{"compound": "MgTiGa2", "space_group": "P4/mmm, #123", "method": "MACE-MPA-0 (machine-learned potential)", "mean atomic volume [A^3/atom]": 16.4}
{"compound": "LaHfNi", "space_group": "P4/nmm, #129", "method": "PET-OMat-S (machine-learned potential)", "single-crystal elastic constant C44 [GPa]": 20.95, "Voigt-Reuss-Hill Poisson ratio ν_VRH": 0.327, "polycrystalline longitudinal sound velocity [km/s]": 3.603, "polycrystalline shear wave velocity [km/s]": 1.828, "elastic-constant Debye temperature TD [K]": 214.5}
{"compound": "Ga3Al2P2Bi3", "space_group": "R3m, #160", "method": "PET-MAD-S 1.6 (machine-learned potential)", "GH [GPa]": 29.29, "polycrystalline Young's modulus (Hill) [GPa]": 74.03, "single-crystal elastic constant C11 [GPa]": 92.10, "single-crystal elastic constant C12 [GPa]": 31.62, "single-crystal elastic constant C13 [GPa]": 28.67, "single-crystal elastic constant C33 [GPa]": 108.8}
{"compound": "KCoS2", "space_group": "R3m, #160", "method": "r2SCAN+rVV10", "formation energy from the elements [eV per atom]": -0.89}